With DSH, we obtain for tetragonal BaMgPF [P4/nmm] a calculated band gap of 3.00 eV.
With PBEsol+SOC, we obtain for tetragonal CoAlRuCu [I4/mmm] a calculated band gap of 0.00 eV.
With HISS, we obtain for monoclinic Ba3In2As3P [C2] a calculated band gap of 1.78 eV.
With N12-SX, we obtain for cubic V7Pt [Im-3m] a calculated band gap of 0.00 eV.
With DFT-HSE06, we obtain for monoclinic InGa3AsSb3 [Cm] (under 6 GPa pressure) a calculated band gap of 0.00 eV.
Calculations on hexagonal PtNiGa [P63/mmc] with DFT-PBEsol yield a calculated band gap of 0.00 eV.
Calculations on triclinic CuAgZnSiSTe3 [P1] ((001) in-plane biaxial strain of +0.8%) with DFT-r2SCAN yield a calculated band gap of 0.57 eV.
Calculations on orthorhombic Zr2Ni2Sn [Cmmm] ((010) in-plane biaxial strain of +0.75%) with DFT-HSE06 yield a calculated band gap of 0.00 eV.